Ba3NiO4 (R-3c) by BLYP => largest atomic spin magnetic moment 1.253 Bohr magnetons